| compound | space group | system | functional | remark | result | measured |
|---|---|---|---|---|---|---|
| Au2Ca2Ba | Cmc21 | Sr substituting for Ba (Sr_Ba), 1 out of 6 | GAM | doubtful: it includes the strain energy of another functional's geometry | substitution energy 0.03 eV | - |
| CsTiSeS2 | P-1 | - | r2SCAN+D3(BJ)-ATM+SOC | doubtful | mean electron effective mass 1.29 m_e | - |
| Sc3CuZn3Si2 | P-62m | (10-10) surface, 11.1 Å film | r2SCAN+D3(BJ) | - | density of states within about 0.2 eV of the Fermi level 0.487 states/eV per atom | - |
| Cu3Ba2O5 | Immm | - | MACE-MPA-0 (machine-learned potential) | - | lowest optical phonon at the zone centre (negative if imaginary) 59.63 cm⁻¹ | - |
| ordered Hf0.5Zr0.5NbN2 | P-6m2 | C substituting for N (C_N) (next to 3 Nb and 3 Zr), 1 out of 16 | r2SCAN+SOC | doubtful: it includes the strain energy of another functional's geometry | substitution energy 1.45 eV | - |
| Ag2Pd9Pt | P4/mmm | neutral missing Ag atom (V_Ag), 24-site supercell, all Δμ = 0 relative to the elemental phases | DFT-r2SCAN | - | formation energy 1.54 eV | - |
| GaNiZnO4 | Imma | Au substituting for Zn (Au_Zn), 1 out of 4 | r2SCAN+rVV10 | - | density of states within about 0.4 eV of the Fermi level 0.213 states/eV per atom; spin polarisation near the Fermi level 84.22 %; net spin moment of the cell 3 μB; largest spin moment on one atom 1.090 μB | - |
| PbSnRh6 | Cmmm | - | LDA (VWN) | doubtful: it includes the strain energy of another functional's geometry | energy of mixing from Rh3Sn and Rh3Pb in the I4/mmm structure 1.955 meV/atom | - |
| B-Ta2O5 | - | Ce substituting for Ta (Ce_Ta), 1 out of 12 | DFT-r2SCAN | - | calculated widest gap near the Fermi level 2.207 eV; calculated gap between filled and empty levels 0.025 eV | undoped Ta2O5 (phase not stated): band gap = 4.2 eV (300 K) |
| AgAu4Nb(110) | P4/mmm | film thickness 6.1 Å | MACE-MPA-0 (machine-learned potential) | - | surface energy 1.16 J/m2 | - |
| corundum-type V2O3 | - | - | vdW-DF-cx | - | net magnetic moment 0.50 μB/atom | - |
| InNi3 | P63/mmc | Si substituting for Ni (Si_Ni), 1 out of 18 | DFT-r2SCAN | - | lattice constant a 5.348 Å; lattice constant c 4.141 Å; change in volume per atom 1.283 % | - |